Calculated properties

## EuGeN2 in Cmce, #64
PBE+U results
formation energy: -0.68 eV per atom

## YPt2InAs in P4/nmm, #129
DFT (PBEsol) results
formation energy: -0.68 eV per atom

## Hf3ZrCN3 in I4mm, #107
DFT (PBEsol) results
formation energy: -1.95 eV per atom

## SnHfSiO6 in P2, #3
SevenNet-l3i5 (machine-learned potential) results
formation energy: -2.44 eV per atom

## MgSnGe2N4 in Cm, #8
DFT-LDA results
remark: doubtful: it includes the strain energy of another functional's geometry
formation energy: -0.36 eV per atom

## OsFeSb3As in Pm, #6
DFT (PBEsol) results
formation energy: -0.09 eV per atom

## InGaSbBr in P3m1, #156
rev-vdW-DF2 results
formation energy: -0.21 eV per atom

## Mo6Mn2Co4C in Fd-3m, #227
DFT (PBE) results
formation energy: -0.08 eV per atom

## Y3AlO6 in R-3
MACE-MPA-0 (machine-learned potential) results
formation energy: -3.41 eV per atom

## Ge5Sn3 in P3m1, #156
DFT (PBE) results
formation energy: 0.05 eV per atom

## cubic perovskite thallium manganese fluoride
DFT (PBEsol) results
formation energy: -2.09 eV per atom

## Co2NBr in P-4m2, #115
r2SCAN meta-GGA results
remark: doubtful: it includes the strain energy of another functional's geometry
formation energy: 0.31 eV per atom